Computed values

Electrons in LaY3Sc4O12 [Pm] was studied in HSE06 with spin–orbit coupling, where its Seebeck coefficient at 300 K and a carrier concentration of 1e+18 cm⁻³ equals -638 uV/K, its Seebeck coefficient at 300 K and a carrier concentration of 1e+19 cm⁻³ equals -440 uV/K, its Seebeck coefficient at 300 K and a carrier concentration of 1e+20 cm⁻³ equals -245 uV/K and its Seebeck coefficient at 300 K and a carrier concentration of 1e+21 cm⁻³ equals -85 uV/K.
Conduction-band electrons in trigonal silver titanium fluoride Ag₂TiF₆ [P-31m, no. 162] was studied in HSE06 with spin–orbit coupling (remark: The electrons are so heavy that they may hop rather than move in bands, which the calculation assumes), where its Seebeck coefficient at 300 K and a carrier concentration of 1e+18 cm⁻³ equals -782 uV/K, its Seebeck coefficient at 300 K and a carrier concentration of 1e+19 cm⁻³ equals -584 uV/K, its Seebeck coefficient at 300 K and a carrier concentration of 1e+20 cm⁻³ equals -390 uV/K and its Seebeck coefficient at 300 K and a carrier concentration of 1e+21 cm⁻³ equals -215 uV/K.
Within HSE06 with spin–orbit coupling, conduction-band electrons in triclinic C₁₄H₁₈CdO₁₂S₂ [P-1, no. 2] is found to have a Seebeck coefficient at 300 K and a carrier concentration of 1e+18 cm⁻³ of -635 uV/K, a Seebeck coefficient at 300 K and a carrier concentration of 1e+19 cm⁻³ of -436 uV/K, a Seebeck coefficient at 300 K and a carrier concentration of 1e+20 cm⁻³ of -240 uV/K and a Seebeck coefficient at 300 K and a carrier concentration of 1e+21 cm⁻³ of -64 uV/K.
Within HSE06 with spin–orbit coupling, conduction-band electrons in tetragonal tantalum iridium antimonide Ta₄Ir₅Sb₅ [I-4, no. 82] is found to have a Seebeck coefficient at 300 K and a carrier concentration of 1e+18 cm⁻³ of -509 uV/K, a Seebeck coefficient at 300 K and a carrier concentration of 1e+19 cm⁻³ of -313 uV/K, a Seebeck coefficient at 300 K and a carrier concentration of 1e+20 cm⁻³ of -140 uV/K and a Seebeck coefficient at 300 K and a carrier concentration of 1e+21 cm⁻³ of -30 uV/K.
Within r²SCAN with spin–orbit coupling, holes in cubic zirconium nickel antimonide Zr₃Ni₃Sb₄ [I-43d, no. 220] (remark: The undoped crystal's own electrons and holes change the coefficient by 10 μV/K or more up to 10¹⁹ per cm³ at 600 K and up to 10²⁰ at 900 K, and the second set's often at heavier doping and lower temperature too. Those values, of which some even have their sign reversed, hang on the gap, and on giving electrons and holes the same relaxation time. HSE06 gives these bands a gap of 0.55 eV) is found to have a Seebeck coefficient at 300 K and a carrier concentration of 1e+18 cm⁻³ of 678 uV/K, a Seebeck coefficient at 300 K and a carrier concentration of 1e+19 cm⁻³ of 480 uV/K, a Seebeck coefficient at 300 K and a carrier concentration of 1e+20 cm⁻³ of 284 uV/K and a Seebeck coefficient at 300 K and a carrier concentration of 1e+21 cm⁻³ of 110 uV/K.
Within HSE06 with spin–orbit coupling, electrons in ScInS3 [P21/m] is found to have a Seebeck coefficient at 300 K and a carrier concentration of 1e+18 cm⁻³ of -576 uV/K, a Seebeck coefficient at 300 K and a carrier concentration of 1e+19 cm⁻³ of -380 uV/K, a Seebeck coefficient at 300 K and a carrier concentration of 1e+20 cm⁻³ of -199 uV/K and a Seebeck coefficient at 300 K and a carrier concentration of 1e+21 cm⁻³ of -68 uV/K.
Within HSE06 with spin–orbit coupling, conduction-band electrons in monoclinic magnesium platinum gold oxide MgPtAu₂O₄ [P2/m, no. 10] is found to have a Seebeck coefficient at 300 K and a carrier concentration of 1e+18 cm⁻³ of -521 uV/K, a Seebeck coefficient at 300 K and a carrier concentration of 1e+19 cm⁻³ of -326 uV/K, a Seebeck coefficient at 300 K and a carrier concentration of 1e+20 cm⁻³ of -150 uV/K and a Seebeck coefficient at 300 K and a carrier concentration of 1e+21 cm⁻³ of -49 uV/K.
Within HSE06, conduction-band electrons in tetragonal praseodymium platinum boride PrPt₃B [P4mm, no. 99] is found to have a Seebeck coefficient at 300 K and a carrier concentration of 1e+18 cm⁻³ of 0 uV/K, a Seebeck coefficient at 300 K and a carrier concentration of 1e+19 cm⁻³ of 0 uV/K, a Seebeck coefficient at 300 K and a carrier concentration of 1e+20 cm⁻³ of 0 uV/K and a Seebeck coefficient at 300 K and a carrier concentration of 1e+21 cm⁻³ of -2 uV/K.
Conduction-band electrons in monoclinic O5 Pb2 Te1 [C2/c, no. 15] was studied in HSE06 with spin–orbit coupling, where its Seebeck coefficient at 300 K and a carrier concentration of 1e+18 cm⁻³ equals -449 uV/K, its Seebeck coefficient at 300 K and a carrier concentration of 1e+19 cm⁻³ equals -256 uV/K, its Seebeck coefficient at 300 K and a carrier concentration of 1e+20 cm⁻³ equals -95 uV/K and its Seebeck coefficient at 300 K and a carrier concentration of 1e+21 cm⁻³ equals -36 uV/K.
Electrons in SrMgSn [Pnma] was studied in r²SCAN with spin–orbit coupling (remark: The undoped crystal's own electrons and holes change the coefficient by 10 μV/K or more up to 10²⁰ per cm³ at 300 K, up to 10²⁰ at 600 K and up to 10²⁰ at 900 K, and the second set's often at heavier doping and lower temperature too. Those values hang on the overlap, and on giving electrons and holes the same relaxation time. r2SCAN can close a real gap. HSE06 gives these bands no gap), where its Seebeck coefficient at 300 K and a carrier concentration of 1e+18 cm⁻³ equals -34 uV/K, its Seebeck coefficient at 300 K and a carrier concentration of 1e+19 cm⁻³ equals -71 uV/K, its Seebeck coefficient at 300 K and a carrier concentration of 1e+20 cm⁻³ equals -126 uV/K and its Seebeck coefficient at 300 K and a carrier concentration of 1e+21 cm⁻³ equals -43 uV/K.
Within r²SCAN with spin–orbit coupling, holes in trigonal strontium vanadium oxide SrV₂O₆ [P-31m, no. 162] is found to have a Seebeck coefficient at 300 K and a carrier concentration of 1e+18 cm⁻³ of 646 uV/K, a Seebeck coefficient at 300 K and a carrier concentration of 1e+19 cm⁻³ of 451 uV/K, a Seebeck coefficient at 300 K and a carrier concentration of 1e+20 cm⁻³ of 278 uV/K and a Seebeck coefficient at 300 K and a carrier concentration of 1e+21 cm⁻³ of 147 uV/K.
Within r²SCAN with spin–orbit coupling, holes in anti-CdCl2-type Cs2O [R-3m] is found to have a Seebeck coefficient at 300 K and a carrier concentration of 1e+18 cm⁻³ of 714 uV/K, a Seebeck coefficient at 300 K and a carrier concentration of 1e+19 cm⁻³ of 516 uV/K, a Seebeck coefficient at 300 K and a carrier concentration of 1e+20 cm⁻³ of 322 uV/K and a Seebeck coefficient at 300 K and a carrier concentration of 1e+21 cm⁻³ of 152 uV/K.
Within HSE06 with spin–orbit coupling, conduction-band electrons in orthorhombic strontium scandium aluminum selenide Sr₂ScAlSe₅ [Cmc2₁, no. 36] is found to have a Seebeck coefficient at 300 K and a carrier concentration of 1e+18 cm⁻³ of -440 uV/K, a Seebeck coefficient at 300 K and a carrier concentration of 1e+19 cm⁻³ of -248 uV/K, a Seebeck coefficient at 300 K and a carrier concentration of 1e+20 cm⁻³ of -96 uV/K and a Seebeck coefficient at 300 K and a carrier concentration of 1e+21 cm⁻³ of -17 uV/K.
Conduction-band electrons in triclinic C₈H₅N₄NaO₄ [P-1, no. 2] was studied in r²SCAN with spin–orbit coupling (remark: The electrons are so heavy that they may hop rather than move in bands, which the calculation assumes), where its Seebeck coefficient at 300 K and a carrier concentration of 1e+18 cm⁻³ equals -676 uV/K, its Seebeck coefficient at 300 K and a carrier concentration of 1e+19 cm⁻³ equals -478 uV/K, its Seebeck coefficient at 300 K and a carrier concentration of 1e+20 cm⁻³ equals -281 uV/K and its Seebeck coefficient at 300 K and a carrier concentration of 1e+21 cm⁻³ equals -95 uV/K.
Within HSE06 with spin–orbit coupling, conduction-band electrons in cubic YOF [F-43m, no. 216] is found to have a Seebeck coefficient at 300 K and a carrier concentration of 1e+18 cm⁻³ of -674 uV/K, a Seebeck coefficient at 300 K and a carrier concentration of 1e+19 cm⁻³ of -476 uV/K, a Seebeck coefficient at 300 K and a carrier concentration of 1e+20 cm⁻³ of -281 uV/K and a Seebeck coefficient at 300 K and a carrier concentration of 1e+21 cm⁻³ of -112 uV/K.
Within HSE06 with spin–orbit coupling, holes in monoclinic Ag1 Al1 P2 Se6 [C2, no. 5] is found to have a Seebeck coefficient at 300 K and a carrier concentration of 1e+18 cm⁻³ of 448 uV/K, a Seebeck coefficient at 300 K and a carrier concentration of 1e+19 cm⁻³ of 255 uV/K, a Seebeck coefficient at 300 K and a carrier concentration of 1e+20 cm⁻³ of 110 uV/K and a Seebeck coefficient at 300 K and a carrier concentration of 1e+21 cm⁻³ of 80 uV/K.
Holes in monoclinic O6 Se2 Ti1 [P2₁/c, no. 14] was studied in r²SCAN with spin–orbit coupling, where its Seebeck coefficient at 300 K and a carrier concentration of 1e+18 cm⁻³ equals 753 uV/K, its Seebeck coefficient at 300 K and a carrier concentration of 1e+19 cm⁻³ equals 555 uV/K, its Seebeck coefficient at 300 K and a carrier concentration of 1e+20 cm⁻³ equals 359 uV/K and its Seebeck coefficient at 300 K and a carrier concentration of 1e+21 cm⁻³ equals 180 uV/K.
Holes in triclinic Ba3 Ca2 O12 Sr1 W2 [P1, no. 1] was studied in r²SCAN with spin–orbit coupling, where its Seebeck coefficient at 300 K and a carrier concentration of 1e+18 cm⁻³ equals 765 uV/K, its Seebeck coefficient at 300 K and a carrier concentration of 1e+19 cm⁻³ equals 567 uV/K, its Seebeck coefficient at 300 K and a carrier concentration of 1e+20 cm⁻³ equals 368 uV/K and its Seebeck coefficient at 300 K and a carrier concentration of 1e+21 cm⁻³ equals 171 uV/K.
Holes in trigonal calcium silver gallium fluoride CaAgGaF₆ [P-31c, no. 163] was studied in r²SCAN with spin–orbit coupling (remark: The holes are so heavy that they may hop rather than move in bands, which the calculation assumes), where its Seebeck coefficient at 300 K and a carrier concentration of 1e+18 cm⁻³ equals 802 uV/K, its Seebeck coefficient at 300 K and a carrier concentration of 1e+19 cm⁻³ equals 604 uV/K, its Seebeck coefficient at 300 K and a carrier concentration of 1e+20 cm⁻³ equals 405 uV/K and its Seebeck coefficient at 300 K and a carrier concentration of 1e+21 cm⁻³ equals 206 uV/K.
Within r²SCAN with spin–orbit coupling, electrons in SrCaGeS4 [P21/m] is found to have a Seebeck coefficient at 300 K and a carrier concentration of 1e+18 cm⁻³ of -504 uV/K, a Seebeck coefficient at 300 K and a carrier concentration of 1e+19 cm⁻³ of -309 uV/K, a Seebeck coefficient at 300 K and a carrier concentration of 1e+20 cm⁻³ of -144 uV/K and a Seebeck coefficient at 300 K and a carrier concentration of 1e+21 cm⁻³ of -73 uV/K.
Within HSE06 with spin–orbit coupling, electrons in AgInGeSe4 [I-4] is found to have a Seebeck coefficient at 300 K and a carrier concentration of 1e+18 cm⁻³ of -260 uV/K, a Seebeck coefficient at 300 K and a carrier concentration of 1e+19 cm⁻³ of -98 uV/K and a Seebeck coefficient at 300 K and a carrier concentration of 1e+20 cm⁻³ of -27 uV/K.
Conduction-band electrons in monoclinic K4 O4 Si1 [P2₁/c, no. 14] was studied in HSE06 with spin–orbit coupling, where its Seebeck coefficient at 300 K and a carrier concentration of 1e+18 cm⁻³ equals -402 uV/K, its Seebeck coefficient at 300 K and a carrier concentration of 1e+19 cm⁻³ equals -211 uV/K and its Seebeck coefficient at 300 K and a carrier concentration of 1e+20 cm⁻³ equals -68 uV/K.
Electrons in AgCd2GaS4 [I-42m] was studied in HSE06 with spin–orbit coupling, where its Seebeck coefficient at 300 K and a carrier concentration of 1e+18 cm⁻³ equals -278 uV/K, its Seebeck coefficient at 300 K and a carrier concentration of 1e+19 cm⁻³ equals -110 uV/K and its Seebeck coefficient at 300 K and a carrier concentration of 1e+20 cm⁻³ equals -29 uV/K.
Within HSE06 with spin–orbit coupling, holes in double perovskite LiLa₂NbO₆ is found to have a Seebeck coefficient at 300 K and a carrier concentration of 1e+18 cm⁻³ of 770 uV/K, a Seebeck coefficient at 300 K and a carrier concentration of 1e+19 cm⁻³ of 572 uV/K, a Seebeck coefficient at 300 K and a carrier concentration of 1e+20 cm⁻³ of 374 uV/K and a Seebeck coefficient at 300 K and a carrier concentration of 1e+21 cm⁻³ of 179 uV/K.